First-principles data

* amorphous MgSiO3, one N2 molecule, at one cell's lowest site, centred 2.58 Å from the nearest atom of the undisturbed glass, closest contact N to Mg 2.44 Å: rev-vdW-DF2 on r2SCAN+rVV10 geometries (remark: not checked against measurements; a learned potential made the glass) solution energy (relative to the free gas, negative if bound) -0.17 eV
* Co interstitial in a-Zn2SiO4, total charge +3, EF halfway between the band edges, sample mean over cells with the metal at each cell's lowest-energy site: r²SCAN (remark: not checked against measurements; a learned potential made the glass) solution energy relative to bulk Co 0.82 eV, solution energy referenced to the isolated Co atom -3.81 eV
* OH-containing amorphous SiO2 (OH/Si molar ratio 1/6, cell composition Si36O75H6), one Cl2 molecule, lowest-energy site in one cell, centered 3.23 Å from the nearest atom of the pristine glass, shortest contact Cl–H 2.95 Å: r2SCAN+rVV10 (remark: not checked against measurements; the glass is a bond-switching model) solution energy (relative to the free gas, negative if bound) -0.60 eV, ZPE term in the dissolution energy 0.02 eV
* MoSi2 in I4/mmm, Bi on Si's site: PBEsol on r2SCAN geometries (remark: not checked against measurements; may not be converged with the cell's size) solution energy of Bi relative to bulk Bi and bulk Si 3.92 eV
* nickel disilicide in No. 225, Rh_i: r²SCAN (remark: not checked against measurements; it pushes an atom of Ni off its site) solution energy of Rh relative to bulk Rh 0.20 eV
* AlSc in No. 221, Pt_Sc, Δμi ≤ 0 and vacancy E_f ≥ 0 as the only bounds on the rich limits, no limits from other compounds: r²SCAN (remark: not checked against measurements; may not be converged with the cell's size) solution energy of Pt under Sc-rich conditions, relative to bulk Pt -0.76 eV, solution energy of Pt under Al-rich conditions, relative to bulk Pt -1.75 eV
* iridium oxide in No. 136, Co_Ir: RPBE on r2SCAN geometries (remark: not checked against measurements) solution energy of Co relative to bulk Co and bulk Ir -0.56 eV
* gold in No. 225, vacancy-trapped carbon, C coordinated by 5 Au, vacancy formation energy included, C referenced to diamond: PBEsol on rescaled r2SCAN geometries (remark: not checked against measurements) solution energy without ZPE correction 4.52 eV
* tantalum disilicide in No. 180, vanadium replacing tantalum: r²SCAN (remark: not checked against measurements) solution energy of V relative to bulk V and bulk Ta 0.22 eV
* scandium trialuminide in No. 221, one Br atom captured by the Al monovacancy, Br adjacent to 4 Sc and 8 Al, including the cost of creating the Al vacancy, relative to gas-phase Br2 and pure aluminum: PBEsol on rescaled r2SCAN geometries (remark: not checked against measurements) solution energy without ZPE correction 1.67 eV, energy of dissolution (r2SCAN ZPVE included) 1.68 eV
* NbSi2 in P6222, interstitial Ga: PBEsol on r2SCAN geometries (remark: not checked against measurements; it pushes an atom of Si off its site) solution energy of Ga relative to bulk Ga 3.58 eV
* platinum dialuminide in No. 225, Au_Pt: r²SCAN (remark: not checked against measurements) solution energy of Au relative to bulk Au and bulk Pt 1.37 eV
* titanium disilicide in No. 70, Ir_Si, Δμi ≤ 0 and vacancy E_f ≥ 0 as the only bounds on the rich limits, no limits from other compounds: RPBE on r2SCAN geometries (remark: not checked against measurements) solution energy of Ir under Ti-rich conditions, relative to bulk Ir 0.07 eV, solution energy of Ir under Si-rich conditions, relative to bulk Ir 0.84 eV
* tungsten disilicide in No. 139, K_Si, Δμi ≤ 0 and vacancy E_f ≥ 0 as the only bounds on the rich limits, no limits from other compounds: optB86b-vdW on r2SCAN geometries (remark: not checked against measurements; may not be converged with the cell's size) solution energy of K under W-rich conditions, relative to bulk K 5.99 eV, solution energy of K under Si-rich conditions, relative to bulk K 6.45 eV
* tantalum hemicarbide in No. 164, Cr_Ta: r²SCAN (remark: not checked against measurements) solution energy of Cr relative to bulk Cr and bulk Ta 1.67 eV
* Ta interstitial in a-In2O3, total charge +5, EF halfway between the band edges, sample mean over cells with the metal at each cell's lowest-energy site: PBEsol on r2SCAN geometries (remark: not checked against measurements; a learned potential made the glass) solution energy relative to bulk Ta -9.54 eV, solution energy referenced to the isolated Ta atom -18.47 eV
* an extra Co atom in organosilicate glass (SiCOH) with CH2 as a quarter of its bridges, charge 0, mean over cells' lowest sites: PBEsol on r2SCAN geometries (remark: not checked against measurements; the glass is a bond-switching model) solution energy relative to bulk Co 4.07 eV, solution energy referenced to the isolated Co atom -1.75 eV
* Ni atom added to borophosphosilicate glass (3 B : 2 P : 14 Si), defect charge 0, energetically preferred site of each cell, arithmetic mean over cells: r2SCAN+rVV10 on r2SCAN geometries (remark: not checked against measurements; the glass is a bond-switching model) solution energy relative to bulk Ni 2.53 eV, solution energy referenced to the isolated Ni atom -2.32 eV
* Ru interstitial in a-CaMgSi2O6, total charge +4, EF halfway between the band edges, sample mean over cells with the metal at each cell's lowest-energy site: r2SCAN+rVV10 on r2SCAN geometries (remark: not checked against measurements; a learned potential made the glass) solution energy relative to bulk Ru 5.90 eV, solution energy referenced to the isolated Ru atom -0.77 eV
* Ru interstitial in a-Y2Si2O7, total charge +3, EF halfway between the band edges, sample mean over cells with the metal at each cell's lowest-energy site: HSE06 on r2SCAN geometries (remark: not checked against measurements; a learned potential made the glass) solution energy referenced to the isolated Ru atom -2.51 eV
* TiAl3 in I4/mmm, Ar trapped at a vacancy of Ti, Ar next to 12 Al, including the vacancy's formation, Ar taken from Ar gas, removed Ti referred to the pure element: r²SCAN (remark: not checked against measurements) solution energy without ZPE correction 7.75 eV, E_sol (with ZPE) 7.78 eV
* trinickel silicide in No. 221, Ag_Ni, Δμi ≤ 0 and vacancy E_f ≥ 0 as the only bounds on the rich limits, no limits from other compounds: PBEsol on r2SCAN geometries (remark: not checked against measurements) solution energy of Ag under Ni-rich conditions, relative to bulk Ag 1.79 eV, solution energy of Ag under Si-rich conditions, relative to bulk Ag 1.08 eV
* rhodium silicide in No. 62, Co_Si: RPBE on r2SCAN geometries (remark: not checked against measurements) solution energy of Co relative to bulk Co and bulk Si 2.79 eV
* titanium silicon carbide in No. 194, Ir_Ti, lowest-energy inequivalent site: r²SCAN (remark: not checked against measurements) solution energy of Ir relative to bulk Ir and bulk Ti 2.24 eV
* an extra Mo atom in amorphous SiO2 of low density, charge 0, mean over cells' lowest sites: DD-PBE0 on r2SCAN geometries (remark: not checked against measurements; the glass is a bond-switching model) solution energy referenced to the isolated Mo atom -0.34 eV
* ruthenium monosilicide in No. 221, Ir_Si: PBEsol on r2SCAN geometries (remark: not checked against measurements) solution energy of Ir relative to bulk Ir and bulk Si 3.12 eV
* rhodium aluminide in No. 221, Os_Rh, Δμi ≤ 0 and vacancy E_f ≥ 0 as the only bounds on the rich limits, no limits from other compounds: RPBE on r2SCAN geometries (remark: not checked against measurements) solution energy of Os under Rh-rich conditions, relative to bulk Os 0.77 eV, solution energy of Os under Al-rich conditions, relative to bulk Os -0.81 eV
* Ru interstitial in a-SrTiO3, total charge +3, EF halfway between the band edges, sample mean over cells with the metal at each cell's lowest-energy site: HSE06 on r2SCAN geometries (remark: not checked against measurements; a learned potential made the glass) solution energy referenced to the isolated Ru atom -4.17 eV
* AlCTi2 in No. 194, Zr_Al: RPBE on r2SCAN geometries (remark: not checked against measurements) solution energy of Zr relative to bulk Zr and bulk Al 1.29 eV
* AlNTi2 in No. 194, one B atom captured by the Al monovacancy, B neighbouring 6 Al and 6 Ti, vacancy creation included, B dissolved from rhombohedral α-B, Al removed to its elemental phase: r2SCAN+rVV10 on rescaled r2SCAN geometries (remark: not checked against measurements) solution energy without ZPE correction 2.29 eV
* molybdenum monocarbide in No. 187, Si_i: PBEsol on r2SCAN geometries (remark: not checked against measurements) solution energy of Si relative to bulk Si 4.48 eV
* titanium monosilicide in No. 62, Os_Ti, Δμi ≤ 0 and vacancy E_f ≥ 0 as the only bounds on the rich limits, no limits from other compounds: RPBE on r2SCAN geometries (remark: not checked against measurements) solution energy of Os under Ti-rich conditions, relative to bulk Os 2.04 eV, solution energy of Os under Si-rich conditions, relative to bulk Os 0.56 eV